* InScAl2O6 (Cm, no. 8): mBJ hole mass (harmonic mean over directions) 3.986 m_e